We ran r2SCAN on Ba3NF3 (space group #11) and found that its electron effective mass along a is 0.43 m_e, its electron effective mass me* along the b direction is 0.54 m_e and its electron effective mass perpendicular to the ab plane is 14 m_e.
When Li7O2Cl3 (space group #139) is calculated with r2SCAN, the electron mass m* in the basal (ab) plane is 0.56 m_e and the effective mass of electrons along the crystallographic c axis is 0.62 m_e.
When Tl2BiF5 (space group #71) is calculated with r2SCAN, the electron effective mass along a is 0.34 m_e, the electron effective mass me* along the b direction is 1.5 m_e and the effective mass of electrons along the crystallographic c axis is 3.0 m_e.
We ran r2SCAN on Ca2AsPO7 (space group #8) and found that its effective mass mn* for electrons 10° away from [10−1] is 0.50 m_e, its electron effective mass me* along the b direction is 0.64 m_e and its me* (21° from c*) is 0.66 m_e.
When PtO2(O2) (space group C2/m) is calculated with r2SCAN+rVV10, the electron effective mass me* along the b direction is 2.2 m_e, the me* at 5° from a is 2.3 m_e and the me* (5° from c*) is 6.6 m_e.
When Rb3CrCl6 (space group #167) is calculated with r2SCAN+U+rVV10, the electron mass m* in the basal (ab) plane is 9.4 m_e and the effective mass of electrons along the crystallographic c axis is 12 m_e.
We ran r2SCAN+rVV10 on NaY2PaS6 (space group #146) and found that its electron mass m* in the basal (ab) plane is 23 m_e and its effective mass of electrons along the crystallographic c axis is 33 m_e.
When Ba3Al10TiO20 (space group #12) is calculated with r2SCAN, the effective mass of electrons along the crystallographic c axis is 1.8 m_e.